Calculated properties

1. C$_{16}$H$_{19}$NO$_2$ in P2$_1$, monoclinic: r2SCAN+rVV10 formation enthalpy -0.12 eV atom⁻¹
2. SrSn$_2$Cl$_6$·5H$_2$O in C2/c, monoclinic: r2SCAN+rVV10 ∂E$_g$/∂p -68.1 meV/GPa, calculated hydrostatic deformation potential of the gap (dE_g/dlnV) 1.39 eV, calculated a$_V$ (lowest direct gap) 0.94 eV, bulk modulus of elasticity 20.5 GPa
3. BaS3 in Aea2: r2SCAN+rVV10 shifted to the HSE06 gap calculated absorption onset relative to the band gap 0.54 eV, lowest photon energy with direct absorption coefficient α$_{dir}$ ≥ 10 μm⁻¹ 3.43 eV, α at 589 nm (direct transitions only) 0.00 per μm, ideal solar conversion efficiency of a 0.5 micron thick PV cell without phonon-assisted absorption 10.0 %
4. FeK$_2$F$_6$ in C2/m, monoclinic: r2SCAN+U formation enthalpy -2.66 eV atom⁻¹
5. Ag5F7 in P-1: DFT-r2SCAN shear modulus G 10.6 GPa, tensile modulus 30.1 GPa, transverse contraction ratio 0.42, density 6.47 g/cc, bulk modulus of elasticity 61.5 GPa, universal anisotropy factor A$_U$ 3.2
6. Ir$_2$HfCa in P4/mmm, tetragonal: DFT-r2SCAN absorption cross section per unit volume of a small sphere in water from 400 to 700 nm 23 μm²/μm³, absorption cross section per unit volume of a small sphere in water from 700 to 1350 nm 4.8 μm²/μm³
7. PtPd$_{12}$Mn$_3$ in P4/mmm, tetragonal: DFT-r2SCAN N(E$_F$) with SOC 0.89 per eV per atom
8. GaNi$_6$Zr in P4/mmm, tetragonal: DFT-r2SCAN unsigned quadrupole coupling constant (QCC) of Ga 2.08 MHz, highest Ga NQR frequency 1.04 MHz
9. TaSrO$_2$N in Cc, monoclinic: DFT-r2SCAN shear modulus G 81.2 GPa, tensile modulus 208 GPa, transverse contraction ratio 0.28, density 7.94 g/cc, bulk modulus of elasticity 153 GPa, universal anisotropy factor A$_U$ 1.9
10. BiSc$_4$AsSe$_2$ in P2/m, monoclinic: DFT-r2SCAN Sc–Se nearest-neighbor distance 2.72 Å, Sc–As nearest-neighbor distance 2.73 Å, Sc–Bi nearest-neighbor distance 2.89 Å
11. V$_2$CuCaO$_7$ in P2/c, monoclinic: r2SCAN shifted to the HSE06 gap refractive index at 589 nm for light polarized along a 1.87, n$_b$(589 nm) 2.08, c-axis refractive index at 589 nm 2.10
12. TcHg$_2$O$_2$F$_4$ in C2/m, monoclinic: r2SCAN+rVV10 electron effective mass m$_n$* (density of states) 1.9 m_0, 300 K effective density of conduction-band states N$_C$ 6.8e+19 per cm³, energy separation to the next conduction band of the same spin 0.00 eV, effective mass of a hole (m*$_h$) 3.0 m_0, m$_{dh}$* 4.4 m_0, valence-band effective DOS at 300 K 2.3e+20 per cm³
13. RuY$_2$Ge in P2$_1$/m, monoclinic: DFT-r2SCAN Y 4d contribution to N(E$_F$) in states per eV per Y atom 0.43, Ru 4d contribution to N(E$_F$) in states per eV per Ru atom 0.43, Ge 4s contribution to N(E$_F$) in states per eV per Ge atom 0.026, Ge 4p contribution to N(E$_F$) in states per eV per Ge atom 0.27
14. Al$_2$MgSi$_2$ in P$\bar{3}$m1, trigonal: DFT-r2SCAN number of 3p electrons per aluminum atom in filled states 2.0, aluminum 3p band centre (filled states only, Fermi level at zero) -5.08 eV, number of 3p electrons per silicon atom in filled states 3.6, silicon 3p band centre (filled states only, Fermi level at zero) -3.15 eV
15. Pt$_4$PdS$_8$ in R$\bar{3}$m, rhombohedral: DFT-r2SCAN absorption cross section per unit volume of a small sphere in water from 400 to 700 nm 14 μm²/μm³, absorption cross section per unit volume of a small sphere in water from 700 to 1350 nm 7.8 μm²/μm³
16. Co2Pt3Zn in P4/mmm: DFT-r2SCAN ω$_p$ 6.34 eV, Fermi velocity v$_F$ (rms) 6.24 ×10⁵ m/s, resistivity–mean free path product (ρλ) 9.24 ×10⁻¹⁶ Ω m², minimum plasma energy ħω_p 6.06 eV, max. plasma freq. 6.48 eV, product of bulk resistivity and mean free path (ρ$_{0λ}$) along the optimal axis 8.37 ×10⁻¹⁶ Ω m²